Calculations on PrAuAl (Pnma) with r2SCAN yield a colour CIELAB (L*) of 77, a colour CIELAB (a*) of 4, a colour CIELAB (b*) of 10 and a colour CIELAB (C*) of 10.
Calculations on NiAu6Zn2 (C2/m) with r2SCAN yield a colour CIELAB (L*) of 88, a colour CIELAB (a*) of -2, a colour CIELAB (b*) of 14 and a colour CIELAB (C*) of 14.
Calculations on Pd3PtCu2 (Cmmm) with r2SCAN yield a colour CIELAB (L*) of 86, a colour CIELAB (a*) of 0.00, a colour CIELAB (b*) of 6 and a colour CIELAB (C*) of 6.
Calculations on La2Pd2In (Immm) with r2SCAN yield a colour CIELAB (L*) of 76, a colour CIELAB (a*) of 1, a colour CIELAB (b*) of 11 and a colour CIELAB (C*) of 11.
Calculations on MnFe6Co (R-3m) with r2SCAN yield a colour CIELAB (L*) of 78, a colour CIELAB (a*) of 1, a colour CIELAB (b*) of 3 and a colour CIELAB (C*) of 3.
Calculations on GeP (P-3m1) with r²SCAN+rVV10 yield a colour CIELAB (L*) of 67, a colour CIELAB (a*) of 1, a colour CIELAB (b*) of 0.00 and a colour CIELAB (C*) of 1.
With r2SCAN, we obtain for Ca2Pd4Ga3Sn (P-4m2) a colour CIELAB (L*) of 88, a colour CIELAB (a*) of -1, a colour CIELAB (b*) of 12 and a colour CIELAB (C*) of 12.
Calculations on La4IrAg3 (P4/mmm) with r2SCAN yield a colour CIELAB (L*) of 75, a colour CIELAB (a*) of -6, a colour CIELAB (b*) of 2 and a colour CIELAB (C*) of 6.